At the B3LYP-D4/C-PCM level, transition state 1 in the aqueous-phase In–N scission of the InN model cluster InF2(H2O)-NHIn(OH)2(H2O) by H3PO4 (3 further explicit waters, etchant at 1 mol/L, a path on which the metal first binds the new group; at this point: In-O forms) shows a distance between the central In and the leaving N of 2.152 Å, an imaginary frequency magnitude of 77 cm^-1, a forming In–O bond distance of 2.910 Å and an angle of the bond being formed to the leaving-group bond of 80 deg.